Simulation summary

* Li4RhOsO6 (No. 5): r²SCAN electron mass (along a) 2.3 m_e, electron mass (along b) 2.4 m_e
* C10H8Er2N4O14S (C2/c): r2SCAN+rVV10 electron mass (along c) 4.2 m_e, electron mass (along b) 11 m_e
* C14H14O2Se2 (P-1): r2SCAN+rVV10 electron mass (at 2° from [1−11]) 0.70 m_e, electron mass (at 6° from [1−1−1]) 5.7 m_e, electron mass (at 15° from [110]) 23 m_e
* Ca7MnN6 (No. 60): r²SCAN electron mass (along c) 2.9 m_e, electron mass (along a) 5.4 m_e
* boron trisulfide (No. 167): r2SCAN+rVV10 electron mass (in the ab plane) 0.28 m_e, electron mass (along c) 2.4 m_e
* SrAs (P-6m2): r2SCAN+rVV10 electron mass (in the ab plane) 0.80 m_e, electron mass (along c) 0.065 m_e
* La2GeS5 (No. 14): r2SCAN+rVV10 electron mass (along b) 0.88 m_e, electron mass (at 4° from c) 2.1 m_e, electron mass (at 4° from the normal to the bc plane) 14 m_e
* Cs4IrO4 (C2/m): r²SCAN electron mass (along b) 2.4 m_e, electron mass (along c) 5.9 m_e